| crystal | space group | system | theory | remark | result | experimental value |
|---|---|---|---|---|---|---|
| Rh2CuSb | Fm-3m | - | r²SCAN+rVV10 | - | D<sub>calc</sub> 11.22 g/cm³; formation energy ΔE<sub>cp</sub> relative to the most competing phases 23 meV atom⁻¹; cohesive energy (E<sub>coh</sub>) 4.95 eV atom⁻¹; DOS at E<sub>F</sub> 0.67 per eV per atom | - |
| PrMgSn | Pnma, orthorhombic | - | r²SCAN | 4f moments left out | magnetic moment per atom 0.23 μ_B/atom | - |
| Y<sub>3</sub>Cu<sub>2</sub>Ga | Cmcm, orthorhombic | - | r²SCAN | - | formation energy per atom -0.38 eV atom⁻¹ | - |
| AgCuHgSiS<sub>4</sub> | I-4, tetragonal | - | HSE | - | calculated smallest direct gap 1.50 eV | - |
| (110) Mn<sub>3</sub>Ga<sub>2</sub>Si<sub>3</sub>O<sub>12</sub> surface | Ia-3d, cubic | - | r²SCAN+U | - | ionisation energy 5.18 eV | - |
| Ti15IrS32 | R3m | (10-11) surface | r²SCAN | - | specific surface energy 0.44 J/m2 | - |
| (001) TiCd surface | P4/nmm, tetragonal | - | r²SCAN | on (001), nearest to Cd | r2SCAN H<sub>2</sub>O* dissociation barrier 1.06 eV; r2SCAN H<sub>2</sub>O(g) dissociative chemisorption barrier 0.78 eV; energy of the H<sub>2</sub>O dissociation transition state with the r2SCAN functional 0.784 eV | - |
| Ag<sub>3</sub>AuS<sub>2</sub> | R-3m, rhombohedral | - | r²SCAN | - | D<sub>calc</sub> 6.36 g/cm³; formation energy ΔE<sub>cp</sub> relative to the most competing phases 35 meV atom⁻¹; cohesive energy (E<sub>coh</sub>) 3.08 eV atom⁻¹ | Ag3AuS2 (uytenbogaardtite, R-3c): density = 8.3 g/cm³ |
| (102) HfSe<sub>2</sub>S surface | P2<sub>1</sub>/m, monoclinic | - | r²SCAN+rVV10 | - | specific surface energy 0.33 J/m2 | - |
| Zn<sub>7</sub>BeTi<sub>8</sub>N<sub>16</sub> | P1, triclinic | - | r²SCANh | - | calculated E<sub>g</sub> 3.36 eV | - |
| orthorhombic LaInO3 | Pnma | interstitial C | r²SCAN | - | difference in total cell magnetic moment (with minus without one interstitial C atom) 2 μB | - |
| ordered CdGeAs<sub>1.5</sub>P<sub>0.5</sub> | C2, monoclinic | - | HSE06 with spin-orbit coupling where it matters, averaged at 300 K, over all directions | - | average hole effective mass (HSE06) 0.23 mₑ | - |